Simulation summary

[DFT (r2SCAN)] Cl at the Σ5 (001) twist grain boundary in bcc Mo, substituting on the most compressed Mo site, one solute atom per 0.99 nm² (remark: this method missed its lab check): segregation energy from a substitutional site in bulk Mo (negative if bound) = -1.26 eV